{"compound": "amorphous indium-zinc oxide (1:2 In:Zn)", "system": "O atom (of a hydroxyl; neighbours Zn at 1.95 Å (which has 4 O), Zn at 1.97 Å (4 O), Zn at 2.03 Å (4 O); H at 1.028 Å; 1.03 Å from the defect) at interstitial H (charge +1; as a hydroxyl; nearest metals Zn at 2.3 Å, Zn at 2.4 Å, Zn at 2.6 Å, Zn at 2.6 Å and Zn at 2.6 Å)", "method": "LAK on r2SCAN geometries", "remark": "such values missed their lab check; a learned potential made the glass", "quadrupole coupling C_Q of ¹⁷O [MHz]": -3.60, "field-gradient asymmetry η": 0.67}
{"compound": "amorphous gallium-zinc oxide (5:1 Ga:Zn)", "system": "O atom (bonded to 3 Ga; 3.82 Å from the defect) at interstitial H (charge -1; as a hydroxyl; nearest metals Zn at 2.5 Å, Ga at 2.5 Å, Zn at 2.6 Å, Ga at 2.8 Å and Ga at 3.0 Å)", "method": "HSE06 on r2SCAN geometries", "remark": "such values missed their lab check; a learned potential made the glass; metals trap two of the electrons", "quadrupole coupling C_Q of ¹⁷O [MHz]": 6.49}
{"compound": "amorphous In-Ga oxide (In:Ga = 3:1)", "system": "O atom (bonded to 2 In and 1 Ga; 3.62 Å from the defect) at interstitial H (charge -1; as H on metal; nearest metals In at 1.7 Å, In at 2.0 Å, In at 3.0 Å, In at 3.3 Å and In at 3.4 Å)", "method": "LAK on r2SCAN geometries", "remark": "such values missed their lab check; a learned potential made the glass; usually not the lowest form at this charge", "quadrupole coupling C_Q of ¹⁷O [MHz]": 4.96}
{"compound": "a-In–Ga–Zn–O with cation ratio In:Ga:Zn = 3:2:1", "system": "O atom (bonded to 3 In and 1 Zn; 3.38 Å from the defect) at an O vacancy (charge 0; the missing O was bonded to 1 In, 1 Ga and 2 Zn; nearest metals In at 1.7 Å, Zn at 1.9 Å, Zn at 2.2 Å, Ga at 2.6 Å and In at 3.6 Å)", "method": "LAK on r2SCAN geometries", "remark": "such values missed their lab check; a learned potential made the glass; includes a lasting rearrangement of the glass", "quadrupole coupling C_Q of ¹⁷O [MHz]": -2.55}
{"compound": "a-In–Ga–Zn–O with cation ratio In:Ga:Zn = 1:1:2", "system": "O atom (bonded to 2 Ga and 2 Zn at 1.87 to 2.29 Å), pristine, quenched model 8", "method": "LAK on r2SCAN geometries", "remark": "such values missed their lab check; a learned potential made the glass", "quadrupole coupling C_Q of ¹⁷O [MHz]": 3.66}
{"compound": "amorphous indium-zinc oxide (2:1 In:Zn)", "system": "O atom (bonded to 2 In and 2 Zn at 2.01 to 2.20 Å), pristine, quenched model 5", "method": "r2SCAN with semicore states", "remark": "such values missed their lab check; a learned potential made the glass", "quadrupole coupling C_Q of ¹⁷O [MHz]": 1.09}
{"compound": "amorphous In-Ga-Zn oxide (In:Ga:Zn = 1:2:1)", "system": "O atom (bonded to 2 Ga and 1 Zn at 1.83 to 2.01 Å), defect-free, quenched sample 8", "method": "LAK on r2SCAN geometries", "remark": "such values missed their lab check; a learned potential made the glass", "quadrupole coupling C_Q of ¹⁷O [MHz]": 5.22}
{"compound": "amorphous In-Ga oxide (In:Ga = 1:2)", "system": "O atom (bonded to 3 Ga at 1.83 to 1.93 Å), defect-free, quenched sample 5", "method": "LAK on r2SCAN geometries", "remark": "such values missed their lab check; a learned potential made the glass", "quadrupole coupling C_Q of ¹⁷O [MHz]": 5.97}
{"compound": "amorphous gallium-zinc oxide (1:5 Ga:Zn)", "system": "O atom (bonded to 1 Ga and 3 Zn; 3.66 Å from the defect) at interstitial H (charge +1; as a hydroxyl; nearest metals Zn at 2.3 Å, Zn at 2.4 Å, Zn at 2.4 Å, Ga at 2.6 Å and Zn at 3.1 Å)", "method": "LAK on r2SCAN geometries", "remark": "such values missed their lab check; a learned potential made the glass; includes a lasting rearrangement of the glass", "quadrupole coupling C_Q of ¹⁷O [MHz]": 1.99}
{"compound": "a-In–Ga–Zn–O with cation ratio In:Ga:Zn = 5:1:6", "system": "O atom (bonded to 1 In and 3 Zn; 2.95 Å from the defect) at interstitial H (charge -1; as H on metal; nearest metals Zn at 1.7 Å, Zn at 1.8 Å, Zn at 2.9 Å, Zn at 2.9 Å and In at 3.1 Å)", "method": "HSE06 on r2SCAN geometries", "remark": "such values missed their lab check; a learned potential made the glass; usually not the lowest form at this charge", "quadrupole coupling C_Q of ¹⁷O [MHz]": 1.30}
{"compound": "amorphous indium-gallium oxide (1:5 In:Ga)", "system": "O atom (bonded to 3 Ga; 2.57 Å from the defect) at an O vacancy holding one H (charge -1; as H on metal; the missing O was bonded to 3 Ga; nearest metals Ga at 1.7 Å, Ga at 1.8 Å, Ga at 2.2 Å, In at 3.2 Å and Ga at 3.4 Å)", "method": "DFT-r2SCAN", "remark": "such values missed their lab check; a learned potential made the glass; metals trap two of the electrons, and in HSE06 such forms are almost never as stable as charge +1", "quadrupole coupling C_Q of ¹⁷O [MHz]": 6.54, "field-gradient asymmetry η": 0.12}
{"compound": "amorphous indium-gallium oxide (2:1 In:Ga)", "system": "O atom (bonded to 2 In and 2 Ga; 3.36 Å from the defect) at an O vacancy holding two H (charge +2; as one H on metal and a hydroxyl; the missing O was bonded to 2 In and 2 Ga; nearest metals Ga at 1.9 Å, In at 2.2 Å, In at 2.3 Å, Ga at 3.3 Å and Ga at 3.5 Å)", "method": "HSE06 on r2SCAN geometries", "remark": "such values missed their lab check; a learned potential made the glass", "quadrupole coupling C_Q of ¹⁷O [MHz]": -3.62}
{"compound": "amorphous Ga2O3", "system": "O atom (bonded to 3 Ga at 1.85 to 1.93 Å) (the lower in coupling of 2 such), defect-free, quenched sample 6", "method": "r2SCAN with semicore states", "remark": "such values missed their lab check; a learned potential made the glass", "quadrupole coupling C_Q of ¹⁷O [MHz]": 4.58}
{"compound": "low-density a-InGaZnO4 (ρ = 4.75 g/cm³)", "system": "O atom (bonded to 1 In, 1 Ga and 1 Zn; to 2 In, 1 Ga and 1 Zn without the defect; 2.24 Å from the defect) at an O vacancy (charge +2; the missing O was bonded to 1 In, 1 Ga and 2 Zn; nearest metals Zn at 1.9 Å, Ga at 2.2 Å, In at 2.6 Å, Zn at 2.7 Å and Zn at 3.0 Å)", "method": "LAK on r2SCAN geometries", "remark": "such values missed their lab check; a learned potential made the glass; includes a lasting rearrangement of the glass", "quadrupole coupling C_Q of ¹⁷O [MHz]": 4.94}
{"compound": "a-In–Ga–Zn–O with cation ratio In:Ga:Zn = 10:1:1", "system": "O atom (bonded to 2 In, 1 Ga and 1 Zn; to 3 In and 1 Ga without the defect; 2.74 Å from the defect) at interstitial H (charge -1; as H on metal; nearest metals In at 1.9 Å, In at 2.1 Å, Ga at 2.3 Å, Ga at 2.6 Å and In at 2.8 Å)", "method": "LAK on r2SCAN geometries", "remark": "such values missed their lab check; a learned potential made the glass; usually not the lowest form at this charge; the sign means little, as η is near 1", "quadrupole coupling C_Q of ¹⁷O [MHz]": -1.75}
{"compound": "a-In–Ga–Zn–O with cation ratio In:Ga:Zn = 3:1:1", "system": "O atom (bonded to 1 In and 2 Zn; to 2 In and 2 Zn without the defect; 3.85 Å from the defect) at interstitial H (charge -1; as a hydroxyl; nearest metals Ga at 2.4 Å, Zn at 2.5 Å, In at 2.6 Å, In at 2.8 Å and In at 2.9 Å)", "method": "HSE06 on r2SCAN geometries", "remark": "such values missed their lab check; a learned potential made the glass; it may ionize in a larger cell; metals trap two of the electrons, and in HSE06 such forms are almost never as stable as charge +1; includes a lasting rearrangement of the glass; the sign means little, as η is near 1", "quadrupole coupling C_Q of ¹⁷O [MHz]": -2.06}
{"compound": "a-In–Ga–Zn–O with cation ratio In:Ga:Zn = 1:1:4", "system": "O atom (bonded to 1 Ga and 3 Zn; 2.98 Å from the defect) at an O vacancy (charge +2; the missing O was bonded to 1 In and 3 Zn; nearest metals Zn at 1.8 Å, Zn at 2.0 Å, Zn at 2.2 Å, In at 2.4 Å and Ga at 3.5 Å)", "method": "LAK on r2SCAN geometries", "remark": "such values missed their lab check; a learned potential made the glass", "quadrupole coupling C_Q of ¹⁷O [MHz]": -2.06}
{"compound": "amorphous In-Ga-Zn oxide (In:Ga:Zn = 1:3:2)", "system": "O atom (bonded to 1 In, 1 Ga and 2 Zn; 2.78 Å from the defect) at interstitial H (charge -1; as H on metal; nearest metals Ga at 1.6 Å, Zn at 2.3 Å, Zn at 2.4 Å, Ga at 2.7 Å and Zn at 3.1 Å)", "method": "DFT-r2SCAN", "remark": "such values missed their lab check; a learned potential made the glass; usually not the lowest form at this charge", "quadrupole coupling C_Q of ¹⁷O [MHz]": -1.75, "field-gradient asymmetry η": 0.85}
{"compound": "amorphous In-Ga-Zn oxide (In:Ga:Zn = 2:1:1)", "system": "O atom (neighbours Ga at 1.82 Å (which has 4 O), In at 2.25 Å (6 O), In at 2.31 Å (6 O), In at 2.39 Å (6 O); 2.19 Å from the defect) at an O vacancy (charge +2; the missing O was bonded to 2 In and 1 Ga; nearest metals In at 2.0 Å, In at 2.3 Å, Ga at 2.5 Å, In at 3.1 Å and In at 3.4 Å)", "method": "LAK on r2SCAN geometries", "remark": "such values missed their lab check; a learned potential made the glass; includes a lasting rearrangement of the glass", "quadrupole coupling C_Q of ¹⁷O [MHz]": -3.24, "field-gradient asymmetry η": 0.76}
{"compound": "a-In–Ga–Zn–O with cation ratio In:Ga:Zn = 2:1:2", "system": "O atom (bonded to 2 In and 1 Ga; 3.27 Å from the defect) at interstitial H (charge +1; as a hydroxyl; nearest metals Zn at 2.4 Å, In at 2.7 Å, In at 2.7 Å, In at 2.8 Å and Zn at 2.9 Å)", "method": "DFT-r2SCAN", "remark": "such values missed their lab check; a learned potential made the glass", "quadrupole coupling C_Q of ¹⁷O [MHz]": 4.87, "field-gradient asymmetry η": 0.40}
{"compound": "amorphous indium-gallium oxide (1:1 In:Ga)", "system": "O atom (bonded to 2 In and 1 Ga; to 3 In and 1 Ga without the defect; 2.88 Å from the defect) at an O vacancy holding one H (charge -1; as H on metal; the missing O was bonded to 1 In and 2 Ga; nearest metals Ga at 1.7 Å, In at 2.0 Å, Ga at 3.0 Å, Ga at 3.5 Å and Ga at 3.5 Å)", "method": "HSE06 on r2SCAN geometries", "remark": "such values missed their lab check; a learned potential made the glass; it may ionize in a larger cell; metals trap two of the electrons, and in HSE06 such forms are almost never as stable as charge +1; includes a lasting rearrangement of the glass", "quadrupole coupling C_Q of ¹⁷O [MHz]": 3.05}
{"compound": "amorphous In-Ga-Zn oxide (In:Ga:Zn = 1:4:1)", "system": "O atom (bonded to 2 In, 1 Ga and 1 Zn; 2.86 Å from the defect) at an O vacancy (charge 0; the missing O was bonded to 2 Ga and 1 Zn; nearest metals Ga at 1.5 Å, Ga at 1.6 Å, Zn at 2.2 Å, Zn at 3.6 Å and Zn at 3.6 Å)", "method": "DFT-r2SCAN", "remark": "such values missed their lab check; a learned potential made the glass", "quadrupole coupling C_Q of ¹⁷O [MHz]": 2.23, "field-gradient asymmetry η": 0.21}
{"compound": "amorphous indium-zinc oxide (5:1 In:Zn)", "system": "O atom (bonded to 3 In and 1 Zn; 2.83 Å from the defect) at interstitial H (charge -1; as H on metal; nearest metals Zn at 1.8 Å, In at 2.0 Å, In at 3.3 Å, In at 3.3 Å and In at 3.4 Å)", "method": "HSE06 on r2SCAN geometries", "remark": "such values missed their lab check; a learned potential made the glass; usually not the lowest form at this charge", "quadrupole coupling C_Q of ¹⁷O [MHz]": 3.81}
{"compound": "amorphous indium-zinc oxide (1:1 In:Zn)", "system": "O atom (bonded to 1 In and 3 Zn; 3.65 Å from the defect) at interstitial H (charge -1; as H on metal; nearest metals Zn at 1.7 Å, Zn at 1.7 Å, Zn at 2.1 Å, In at 3.4 Å and Zn at 3.5 Å)", "method": "HSE06 on r2SCAN geometries", "remark": "such values missed their lab check; a learned potential made the glass; usually not the lowest form at this charge; includes a lasting rearrangement of the glass", "quadrupole coupling C_Q of ¹⁷O [MHz]": 1.75}
{"compound": "amorphous Ga-Zn oxide (Ga:Zn = 1:2)", "system": "O atom (bonded to 4 Zn; 3.56 Å from the defect) at interstitial H (charge -1; as a hydroxyl; nearest metals Zn at 2.4 Å, Zn at 2.4 Å, Ga at 2.5 Å, Zn at 2.9 Å and Zn at 3.1 Å)", "method": "DFT-r2SCAN", "remark": "such values missed their lab check; a learned potential made the glass; metals trap two of the electrons, and in HSE06 such forms are almost never as stable as charge +1; includes a lasting rearrangement of the glass", "quadrupole coupling C_Q of ¹⁷O [MHz]": 2.48, "field-gradient asymmetry η": 0.88}
{"compound": "a-In–Ga–Zn–O with cation ratio In:Ga:Zn = 2:3:1", "system": "O atom (bonded to 2 In, 1 Ga and 1 Zn; 3.06 Å from the defect) at an O vacancy with one H 2.9 Å away (charge -1; as H on metal; the missing O was bonded to 2 In and 2 Ga; the metals nearest to the vacant site are Zn at 0.9 Å, In at 2.2 Å, In at 2.4 Å, Ga at 2.6 Å and Zn at 3.4 Å)", "method": "HSE06 on r2SCAN geometries", "remark": "such values missed their lab check; a learned potential made the glass; metals trap two of the electrons, and in HSE06 such forms are almost never as stable as charge +1", "quadrupole coupling C_Q of ¹⁷O [MHz]": 2.92}
{"compound": "a-In–Ga–Zn–O with cation ratio In:Ga:Zn = 4:1:1", "system": "O atom (bonded to 2 In and 1 Ga; to 3 In and 1 Ga without the defect; 2.47 Å from the defect) at an O vacancy holding one H (charge -1; as H on metal; the missing O was bonded to 1 In and 2 Ga; nearest metals Ga at 1.6 Å, In at 1.7 Å, Ga at 2.1 Å, In at 3.5 Å and In at 3.6 Å)", "method": "DFT-r2SCAN", "remark": "such values missed their lab check; a learned potential made the glass; it may ionize in a larger cell; metals trap two of the electrons, and in HSE06 such forms are almost never as stable as charge +1", "quadrupole coupling C_Q of ¹⁷O [MHz]": 3.76, "field-gradient asymmetry η": 0.51}